First-principles data

Janus SnSSe / rev-vdW-DF2 / volume 25.1 Å³ per atom